CsO3 in P21, on the lattice of RbO3 by MS1 => density of states within about 0.2 eV of the Fermi level 1.002 states/eV per atom
tetragonal In4N5Ti in I-4m2, tetragonal by r2SCAN => density of states within about 0.2 eV of the Fermi level 0.231 states/eV per atom
trigonal BaCaGa2Zn2 in P-3m1, trigonal by PBEsol+D3(BJ) => density of states within about 0.2 eV of the Fermi level 0.440 states/eV per atom
tetragonal Au2BaP2 in I4/mmm, tetragonal by HSE06 => density of states within about 0.2 eV of the Fermi level 0.145 states/eV per atom
orthorhombic CGe8Si in Imm2, orthorhombic, biaxial ε_∥ = -2.4%, (001) plane by r²SCAN+D3(BJ)-ATM => density of states within about 0.2 eV of the Fermi level 0.053 states/eV per atom
hexagonal AgAlZr in P-6m2, hexagonal, ε = +1.5% along [0001], all other strain components zero by BLYP => density of states within about 0.2 eV of the Fermi level 0.733 states/eV per atom, mean Fermi velocity 3.337 10⁵ m/s, energy relative to the unstrained cell 1.626 meV/atom, uniaxial stress, positive in tension 1.708 GPa
rhombohedral AsMg2Pt3 in R-3m, rhombohedral, cell parameters taken from Mg2Ni3As by PBEsol => density of states within about 0.2 eV of the Fermi level 0.289 states/eV per atom
La2GaSe in R-3m by HSE06 => density of states within about 0.2 eV of the Fermi level 0.374 states/eV per atom
tetragonal PtRuSc2 in P4/mmm, tetragonal, biaxial ε_∥ = +1%, (100) plane by LDA (remark: doubtful) => density of states within about 0.2 eV of the Fermi level 0.249 states/eV per atom, mean Fermi velocity 5.091 10⁵ m/s
hexagonal CuHfIn in P6_3/mmc, hexagonal by HSE06 => density of states within about 0.2 eV of the Fermi level 0.565 states/eV per atom
Ta4Mn in I4/m by vdW-DF-cx => density of states within about 0.2 eV of the Fermi level 0.835 states/eV per atom
tetragonal Cu8Ir in I4/mmm, tetragonal by BEEF-vdW => density of states within about 0.2 eV of the Fermi level 0.448 states/eV per atom